Calculated properties

TASK predicts that MnPdNiGa in I-4m2 (+2% biaxial strain in the (001) plane) has a magnetic moment of 1.15 μB/atom.
r2SCAN+SOC gives CsFe2Sb2 in I4/mmm, No. 139 a magnetic moment of 0.88 μB/atom.